Crystal & Case & Method & Remark & E$_{slab}$+ads − E$_{slab}$ − E$_{ads}$,free [eV] \\
\hline
pyridine adsorbed on fluorinated monoclinic HfO2(001), with 7.6 bridging F per nm² & coverage 0.95 per nm², intact & RPA+rSE@PBEsol//r2SCAN+rVV10 & not checked against measurements; one of several forms of this termination; the surface is metastable, as it has a lower form & -1.61 \\
Mo(NtBu)2(NMe2)2 adsorbed on amorphous SiO2 with 4.1 F per nm² & coverage 0.69 per nm², intact & RPBE-D3//r2SCAN+rVV10 & not checked against measurements; one small patch, and a learned potential made the glass; the surface is metastable, as it has a lower form & -0.74 \\
SiMe3Cl adsorbed on amorphous Al2O3 with 7.2 OH per nm² & coverage 0.90 per nm², intact & r2SCAN+rVV10 & not checked against measurements; one small patch, and a learned potential made the glass; the surface is metastable, as it has a lower form; at best metastable, as a reacted form is lower in r2SCAN+rVV10 & -0.71 \\
H$_{2}$S on Si(100)-(2×1) bearing a NH$_{2}$–H pair on every dimer in the same-side (non-alternating) arrangement along the row & coverage 0.85 per nm², intact & CCSD(T)-corrected RPA+rSE//r2SCAN+rVV10 & not checked against measurements & -0.30 \\